formula & space group & case & functional & result \\
\hline
hexagonal-diamond Ge & P63/mmc & +4.5% biaxial strain in the (11-20) plane, other dimensions held & DFT-HSE06 & strain-induced change in total energy 48.43 meV per atom; half-trace of the in-plane stress tensor (compression negative) 6.678 GPa \\
Cs$_2$I$_6$LiV & P-3m1 & +3% uniaxial strain parallel to [0001] & SevenNet-0 (machine-learned potential) & strain-induced change in total energy 2.371 meV per atom; uniaxial tensile stress (negative in compression) 0.637 GPa \\
MgO$_6$Sn$_5$ & P4mm & ε$_{biax}$ = -2% in the (001) plane & r2SCAN+D3(BJ) & strain-induced change in total energy 9.187 meV per atom; half-trace of the in-plane stress tensor (compression negative) -4.171 GPa \\
HfO$_6$Sr$_2$Ti & I4/m & strained +1.5% in shear between [001] and [110] & MACE-MPA-0 (machine-learned potential) & strain-induced change in total energy 0.326 meV per atom; shear stress 1.142 GPa \\